1. Ga4Ni4Ru3FeMn4 in P-43m: HSE DOS within ~0.4 eV of E_F 0.422 states/eV per atom, electron spin polarization in an energy window around E_F -18.73 %, maximum site-projected spin moment 3.914 Bohr magnetons
2. Ta2W2S7Te in P3m1: rev-vdW-DF2 DOS within ~0.4 eV of E_F 0.370 states/eV per atom
3. Rh6AgAuZn4 in I4/mmm: r²SCAN DOS within ~0.4 eV of E_F 1.013 states/eV per atom
4. ordered WTe1.75S0.25 in Pm: rVV10 DOS within ~0.4 eV of E_F 0.294 states/eV per atom